Calculated properties

An Ar_{i} center in B3 AlP was studied in DD-RSH-CAM (remark: a lower state may be missing; this method missed its lab check), where its sole stable charge state equals 0.00 e.